DFT results

Within r2SCAN meta-GGA, cubic Ti [Im3̄m] is found to have a DOS at E_F of 2.137 states/eV per atom and a Fermi velocity averaged over the Fermi surface of 3.005 10⁵ m/s.
Within DFT-LDA, trigonal WVS₂Te₂ [P3m1] (+1.5% isotropic strain within the (0001) plane) is found to have a DOS at E_F of 0.409 states/eV per atom, a DOS spin polarization near E_F of -60.83 % and a largest on-site spin moment of 0.559 μ_B.
cubic TiS₂ [Fm3̄m] (at a pressure of 4 GPa) was studied in DFT-LDA, where its DOS at E_F equals 1.171 states/eV per atom and its Fermi velocity averaged over the Fermi surface equals 2.425 10⁵ m/s.
Within DFT (PBE), monoclinic AuSbS₂ [C2/m] (at a pressure of 1 GPa) is found to have a DOS at E_F of 0.225 states/eV per atom.
Within DFT (PBE), ζ′-Ag₂Ga (at a pressure of 3 GPa) (remark: doubtful) is found to have a DOS at E_F of 0.335 states/eV per atom.
Within AM05, Heusler MgNi2In [Fm-3m] (+1.5% biaxial strain in the (001) plane, other dimensions held) is found to have a DOS at E_F of 0.587 states/eV per atom, a Fermi velocity averaged over the Fermi surface of 5.970 10⁵ m/s, an E(ε) − E(0) of 4.536 meV per atom and a ⟨σ_∥⟩ (tension positive) of 3.488 GPa.
Within r2SCAN meta-GGA, cubic InMo [Pm3̄m] is found to have a DOS at E_F of 0.895 states/eV per atom and a Fermi velocity averaged over the Fermi surface of 5.063 10⁵ m/s.
Within DFT (PBEsol), NiZnGa2 [P-3m1] (at 2 GPa) is found to have a DOS at E_F of 0.485 states/eV per atom and a Fermi velocity averaged over the Fermi surface of 8.182 10⁵ m/s.